- Ca2 Cu2 S5 Zr1 [#12]: HSE06 theoretical min. direct gap 1.05 eV, theoretical band-gap energy (incl. SOC) 0.85 eV
- Ba3 Ga1 Zn1 [#63]: r2SCAN+rVV10 reflectivity for light of wavelength 450 nm 60 %, reflectivity for light of wavelength 550 nm 62 %, reflectivity for light of wavelength 633 nm 61 %, reflectivity for light of wavelength 650 nm 61 %
- Mg2HfRh5B2 [P4/mbm]: r2SCAN mean atomic volume 13.6 Å³ per atom
- Sc3 Si2 [#127]: r2SCAN Re ε_r at 633 nm wavelength 8.0, imaginary part of the dielectric constant at a wavelength of 633 nm 17